With our DFT code (PBEsol+U), we obtain for a hole polaron in rutile-type SnO₂ a carrier self-trapping energy (Est) of 1.00 eV, a migration barrier of 0.484 eV and an optical ionization energy of 2.48 eV.

With our DFT code (PBEsol+U), we obtain for an excess hole in strained corundum-type Ga₂O₃ (ε = +1.2%, 0%) a carrier self-trapping energy (Est) of 1.12 eV, a migration barrier of 0.523 eV and an optical ionization energy of 2.90 eV.

Calculations on a hole in MgO at strains of 0% and −1% with our DFT code (PBEsol with a tuned U) yield a carrier self-trapping energy (Est) of 0.281 eV and a migration barrier of 0.365 eV.

Calculations on an excess hole in strained corundum-type In₂O₃ (ε = −2%, +1.3%) with HSE with exact exchange tuned to Koopmans' condition for each design yield a carrier self-trapping energy (Est) of 0.328 eV, a migration barrier of 0.161 eV, an optical ionization energy of 1.50 eV and a residual energy after hole removal of 0.000 eV.

With HSE with exact exchange tuned to Koopmans' condition for each design, we obtain for a hole in zircon HfSiO4 a carrier self-trapping energy (Est) of 0.445 eV, a migration barrier of 0.120 eV, an optical ionization energy of 1.95 eV and a residual energy after hole removal of 0.000 eV.

With VASP (tuned hybrid, single points), we obtain for a single hole in the rutile polymorph of GeO₂ subjected to +3% and +1.3% strains a carrier self-trapping energy (Est) of 0.147 eV, a migration barrier of 0.311 eV and an optical ionization energy of 1.68 eV.